## amorphous SiBCN with 8 at.% H (Si28B24N54C8H10 model), reaction B-N + H2 → B-H + H-N of one molecule with one B-N bond, at one 1.44 Å bond picked for a low product, with the attacked B bonded to 2 N and 1 C, and the leaving N to 1 H and 2 B at angles of 104° and 114° to the bond, in the product
r2SCAN+rVV10 results
remark: the glass is a bond-switching model
leaving-group distance d(B–N_lg) at the attacked B: 4.08 Å
distance from the molecule-derived attacking H to the attacked B site: 1.20 Å
distance between the molecule's attacking and transferred hydrogen atoms: 3.82 Å
distance between the leaving N and the transferred H: 1.01 Å